{"formula": "MoO3 (molybdenum trioxide)", "sg": "Pm-3m", "xc": "PET-MAD-S 1.6 (machine-learned potential)", "isotropic shear modulus μ (Hill approximation) [GPa]": 109.2, "isotropic Young's modulus in the Voigt–Reuss–Hill (VRH) scheme [GPa]": 279.5, "stiffness matrix element C11 [GPa]": 532.9, "stiffness matrix element C12 [GPa]": 50.14, "stiffness matrix element C44 [GPa]": 60.09, "polycrystalline Poisson's ratio ν (Hill average)": 0.279}
{"formula": "intermetallic Co7Cu3", "sg": "P3m1", "xc": "EAM (force field)", "isotropic shear modulus μ (Hill approximation) [GPa]": 63.39, "isotropic Young's modulus in the Voigt–Reuss–Hill (VRH) scheme [GPa]": 167.9, "stiffness matrix element C11 [GPa]": 248.2, "stiffness matrix element C12 [GPa]": 135.6, "stiffness matrix element C13 [GPa]": 90.95, "stiffness matrix element C33 [GPa]": 299.3}
{"formula": "half-Heusler ScNiSb", "sg": "F-43m", "xc": "DFT (LDA)", "isotropic shear modulus μ (Hill approximation) [GPa]": 76.63, "isotropic Young's modulus in the Voigt–Reuss–Hill (VRH) scheme [GPa]": 190.6, "stiffness matrix element C11 [GPa]": 232.7, "stiffness matrix element C12 [GPa]": 69.71, "stiffness matrix element C44 [GPa]": 73.56}
{"formula": "Al4In3As3Sb4", "sg": "R3m", "xc": "PET-OMAD-S (machine-learned potential)", "isotropic shear modulus μ (Hill approximation) [GPa]": 25.02, "isotropic Young's modulus in the Voigt–Reuss–Hill (VRH) scheme [GPa]": 64.52, "stiffness matrix element C11 [GPa]": 88.80, "stiffness matrix element C12 [GPa]": 33.18, "stiffness matrix element C13 [GPa]": 29.24, "stiffness matrix element C33 [GPa]": 99.22}
{"formula": "intermetallic Pd3Pt", "sg": "Pm-3m", "case": "with the lattice vectors of Fe3Pt", "xc": "EAM (force field)", "isotropic shear modulus μ (Hill approximation) [GPa]": 95.81, "isotropic Young's modulus in the Voigt–Reuss–Hill (VRH) scheme [GPa]": 271.2, "stiffness matrix element C11 [GPa]": 587.2, "stiffness matrix element C12 [GPa]": 504.6, "stiffness matrix element C44 [GPa]": 166.5, "polycrystalline Poisson's ratio ν (Hill average)": 0.415}
{"formula": "MgTe (magnesium telluride)", "sg": "Fm-3m", "xc": "DFT (PBE)", "isotropic shear modulus μ (Hill approximation) [GPa]": 30.72, "isotropic Young's modulus in the Voigt–Reuss–Hill (VRH) scheme [GPa]": 75.43, "stiffness matrix element C11 [GPa]": 88.89, "stiffness matrix element C12 [GPa]": 24.87, "stiffness matrix element C44 [GPa]": 29.88}
{"formula": "intermetallic FeCoPd2", "sg": "I-4m2", "xc": "MACE-MPA-0 (machine-learned potential)", "isotropic shear modulus μ (Hill approximation) [GPa]": 58.24, "isotropic Young's modulus in the Voigt–Reuss–Hill (VRH) scheme [GPa]": 157.3, "stiffness matrix element C11 [GPa]": 206.6, "stiffness matrix element C12 [GPa]": 175.5, "stiffness matrix element C13 [GPa]": 142.8, "stiffness matrix element C33 [GPa]": 241.5}
{"formula": "manganese gallium aluminum phosphide (Mn4GaAlP4)", "sg": "C2/m", "xc": "SevenNet-0 (machine-learned potential)", "remark": "doubtful: it relaxed to a cell whose proportions differ from the given one's by over 8%", "isotropic shear modulus μ (Hill approximation) [GPa]": 63.69, "isotropic Young's modulus in the Voigt–Reuss–Hill (VRH) scheme [GPa]": 175.5}